Simulation summary

* Ge3Si3N8 (Imm2), -4.5% uniaxial strain along [100], other dimensions held: HSE06@PBE calculated direct band gap 3.668 eV
* tin carbide (No. 186), at 16 GPa: DFT-PBEsol calculated direct band gap 1.387 eV
* diopside (CaMgSi2O6) (C2/c), -1% biaxial strain in the (001) plane: HSE06@PBE calculated direct band gap 7.355 eV
* cadmium zinc sulfide (Cd₂ZnS₃) (No. 119): DFT (r2SCAN) calculated direct band gap 1.763 eV